Calculated properties

DFT-r2SCAN run on ZrMnSi (P-62m) finished: reflectance (450 nm) = 44 %, reflectance (550 nm) = 53 %, reflectance (633 nm) = 54 %, reflectance (650 nm) = 54 %